Computed values

According to r2SCAN, Hg3UO6 (R-3) has a G of 17 GPa and a Young's modulus E of 45 GPa.
According to HSE06, GaPbSbO$_{6}$ (P4$_{2}$nm, No. 102) has a theoretical E$_{g}$^dir of 1.81 eV.
At the r2SCAN level, WCsO$_{3}$ (Pm$\bar{3}$m, No. 221) shows a G of 139 GPa and a Young's modulus E of 342 GPa.
At the r2SCAN+rVV10 level, AlInAg$_{2}$K$_{4}$As$_{4}$ (I222, No. 23) shows a theoretical bandgap of 0.90 eV.